Calculated properties

Crystal  Symmetry  Case  Method  Strain energy per atom [meV/atom]  Average in-plane stress (σxx + σyy)/2 (tensile > 0) [GPa]
tetragonal PtS  -  under biaxial strain of -2.4% in the (110) plane, other dimensions fixed  DFT-PBEsol  27.17  -10.13
Be3Hg2ZnS6  P3m1  -2.4% biaxial strain in the (0001) plane  DFT-PBEsol  8.980  -3.396